HSE06 gives HfZrO4 (space group I41md) a lattice parameter a of 7.178 angstrom and a cell parameter along the c axis of 10.39 angstrom.
r2SCAN+D3(BJ) predicts that Ta₂NbIr (space group P4₂/mmc) has a DOS near EF (about ±0.4 eV) of 0.566 states/eV per atom.
HSE06+BSE gives ZnTa₂O₆ (space group C2/m) an Eb (lowest direct exciton) of 0.770 eV, an optical gap (lowest bright exciton) of 4.933 eV and a BSE refractive index at 589 nm of 2.105.
HSE06 gives Sr4Ni4Sb3AsN2 (space group P1) (remark: doubtful: it includes the strain energy of another functional's geometry) a ΔHf of -0.6 eV per atom.
LDA predicts that a neutral Rh antisite on the Cu site in RhPdCuIn (space group F4̄3m) (32-atom supercell, elemental reference states) (remark: doubtful) has a defect formation energy of 1.1 eV.
HSE06+D3 gives a sheet of MoSSe (space group R3m) (4 layers) a calculated smallest valence-to-conduction band gap at the same k-point of 2.018 eV and a directional harmonic mean hole mass ⟨1/mh*⟩⁻¹ of 0.845 mₑ.
PBEsol+SOC gives the (100) surface of Co2Ni8Zn (space group C2/m) (6.1 Å film) a work function Φ of 4.6 eV.
HSE06 predicts that a Cd dopant on a Ga site in ordered CaIn₀.₅Ga₀.₅N (space group P4mm) (substituted fraction x = 1/4) (remark: doubtful) has an energy of substitution of 1.2 eV.
HSE06 predicts that an ordered CuIn₀.₅Al₀.₅Te₂(100) slab (space group I4̄) (t_film = 6.1 Å) has an ionisation energy of 5.3 eV.
HSE06+D3(BJ) gives ZrSn₃S₈ (space group P2/m) a calculated VBM–CBM gap of 1.3 eV.
r2SCAN gives a neutral Pt antisite on the Au site (next to 8 Au and 4 Pt) in PtAu₃ (space group Pmmm) (32 atoms/cell) an average outward breathing displacement of the defect's nearest neighbours of -0.018 angstrom and a largest host-atom relaxation distance of 0.022 angstrom.
PBEsol predicts that the neutral Zr vacancy (site 2 of 2) in ordered Zr₁.₅Ti₁.₅Au (space group Pmm2) (32-atom supercell, elemental reference states) has a defect formation energy of 1.9 eV.